First-principles data

MACE-MPA-0 (machine-learned potential) run on HgPbTe2 in R-3m finished: volume = 32.0 Å³/atom
MACE-MPA-0 (machine-learned potential) run on ordered Cd0.75Hg0.25Se in R-3m finished: volume = 24.0 Å³/atom
PBE+D3(BJ) run on zinc silicon nitride in R-3m finished: volume = 8.6 Å³/atom
PET-OMAD-S+D3(BJ) (machine-learned potential) run on GeHf2O8Zr in Amm2 finished: volume = 10.6 Å³/atom